When a C atom (in C7H10Ru; bonded to 3 C and Ru) of the adsorbed product of the step Si-H* + Ru(EtCp)(dmpd) → Si-Ru(EtCp)* + Hdmpd (dmpd = 2,4-dimethylpentadienyl) on H-terminated Si(100)-(2×1) (one H per dimer atom) (coverage 0.85 per nm²) is calculated with PBEsol ΔSCF on r2SCAN+rVV10 geometries (remark: not checked against measurements; the product may have lower forms; less sure, as electrons probably drifted into a level that the hole pulls down), the core-level C 1s binding-energy shift (relative to C bonded to 3 C and Ru in gaseous Ru(EtCp)(dmpd), 1.42, 1.43, 1.50 and 2.23 Å from its heavy neighbours) is -0.46 eV.
We ran PBEsol ΔSCF on r2SCAN+rVV10 geometries on a C atom (bonded to H, O and C, and to O of the surface) of intact adsorbed butanal on amorphous HfO2 with 6.7 OH groups/nm² (coverage 0.84 per nm²) (remark: not checked against measurements; one small patch, and a learned potential made the glass; a bond of the surface opens) and found that its core-level C 1s binding-energy shift (relative to C bonded to H, O and C in gaseous butanal) is -1.35 eV.
When a C atom (in C7H20NSi, which has no bond to the surface; bonded to 3 H and Si; one of 3 alike) of reacted SiMe3(NEt2) (turned into C7H20NSi (with H from the slab, with no bond to the surface)) on amorphous SiO2 with 4.1 OH per nm² (coverage 0.69 per nm²) is calculated with PBEsol ΔSCF on r2SCAN+rVV10 geometries (remark: not checked against measurements; one small patch, and a learned potential made the glass; the surface is metastable, as it has a lower form; other products may be lower), the core-level C 1s binding-energy shift (relative to C bonded to 3 H and Si in gaseous SiMe3(NEt2)) is 0.46 eV.
When a C atom (bonded to 3 H and C; C-C 1.52 Å; one of 2 alike) of intact adsorbed AlEt3 on bare Ru(0001) (coverage 0.99 per nm²) is calculated with PBEsol ΔSCF on r2SCAN+rVV10 geometries (remark: not checked against measurements; partly dissociated, with a bond stretched by over 18%), the core-level C 1s binding-energy shift (relative to C bonded to 3 H and C in gaseous AlEt3, after adding the adsorbate-free surface's work function) is -0.91 eV.
We ran HSE06 ΔSCF on r2SCAN geometries on C on Ge's site next to Si on Ge's site in diamond-cubic Ge (Fd-3m) (at the measured lattice, charge 0, atom: C with 1 Si at 1.98 Å and 3 Ge at 2.12 Å, part of the defect) (remark: such values missed their lab check; one k-point can split like atoms by about 0.3 eV) and found that its core-level C 1s binding-energy shift (relative to C on Ge's site at charge 0) is -0.01 eV.
When a C atom (bonded to 2 H, and to O of the surface) of intact adsorbed CH2 on hydroxyl-terminated α-Al2O3(0001) at a bridging OH coverage of 15.3 nm⁻² (coverage 0.73 per nm²) is calculated with HSE06 ΔSCF on r2SCAN+rVV10 geometries (remark: not checked against measurements; at best metastable, as a reacted form is lower), the core-level C 1s binding-energy shift (relative to C bonded to 4 H in gaseous CH4) is -2.33 eV.
When a C atom (in C6H5CoO; bonded to O and Co, and to 3 Mo of the surface) of the adsorbed product of the step CoCp(CO)2 → Co(C5H5)(CO)* + CO* on Mo(110) (clean surface) (coverage 0.89 per nm²) is calculated with r2SCAN ΔSCF on r2SCAN+rVV10 geometries (remark: not checked against measurements; the product may have lower forms), the core-level C 1s binding-energy shift (relative to C bonded to O and Co in gaseous CoCp(CO)2, after adding the adsorbate-free surface's work function) is -3.80 eV, the initial-state part of the C 1s shift (relative to C bonded to O and Co in gaseous CoCp(CO)2, after adding the adsorbate-free surface's work function) is -0.13 eV and the final-state (screening) part of the C 1s shift (relative to C bonded to O and Co in gaseous CoCp(CO)2, after adding the adsorbate-free surface's work function) is -3.67 eV.
We ran r2SCAN ΔSCF on r2SCAN+rVV10 geometries on a C atom (bonded to 3 H and B, and to Rh of the surface; one of 3 alike) of intact adsorbed BMe3 on Rh(111) (clean surface) (coverage 1.01 per nm²) (remark: not checked against measurements) and found that its core-level C 1s binding-energy shift (relative to C bonded to 3 H and B in gaseous BMe3, after adding the adsorbate-free surface's work function) is -1.15 eV, its initial-state part of the C 1s shift (relative to C bonded to 3 H and B in gaseous BMe3, after adding the adsorbate-free surface's work function) is 1.89 eV and its final-state (screening) part of the C 1s shift (relative to C bonded to 3 H and B in gaseous BMe3, after adding the adsorbate-free surface's work function) is -3.04 eV.
When a C atom (bonded to 3 H and C) of intact adsorbed BuOH on Cu(111) (clean surface) (coverage 1.14 per nm²) is calculated with RPBE ΔSCF on r2SCAN+rVV10 geometries (remark: not checked against measurements; the hole is probably overscreened in this small cell), the core-level C 1s binding-energy shift (relative to C bonded to 3 H and C in gaseous BuOH, after adding the adsorbate-free surface's work function) is -1.08 eV.
When the Cl_C defect in 4H-SiC (P63mc) (4H polytype, charge +3, on the C site with 4 Si at 1.89 Å, atom: C with 4 Si at 1.82 to 1.91 Å, 3.2 Å from the defect) is calculated with r2SCAN ΔSCF (remark: such values missed their lab check), the core-level C 1s binding-energy shift (relative to the same site in the perfect crystal) is 1.37 eV, the core-level C 1s binding-energy shift (relative to the mean over C's sites in the perfect crystal) is 1.35 eV, the initial-state part of the C 1s shift (relative to the same site in the perfect crystal) is 1.39 eV and the final-state (screening) part of the C 1s shift (relative to the same site in the perfect crystal) is -0.02 eV.
When a C atom (in C6H18N3Zr; bonded to 3 H and N; one of 6 alike) of the adsorbed product of the step O-H* + Zr(NMe2)4 → O-Zr(NMe2)3* + HNMe2 on (0001)-oriented wurtzite-phase ZnO, surface-hydroxylated to 5.6 bridging OH groups/nm² (coverage 0.92 per nm²) is calculated with HSE06 ΔSCF on r2SCAN+rVV10 geometries (remark: not checked against measurements; the slab has an unscreened polarization field; the product may have lower forms), the core-level C 1s binding-energy shift (relative to C bonded to 3 H and N in gaseous Zr(NMe2)4) is -2.34 eV.